According to DFT (r2SCAN), a single O₂ molecule in an interstitial position in amorphous 1:2 In-Zn oxide (Fermi level at the CBM, referenced to gas-phase O₂) (remark: a learned potential made the glass; not checked against measurements, and a related check on crystals missed; without dispersion) has a standard deviation over sites beside voids of the formation energy (charge 0) of 0.44 eV.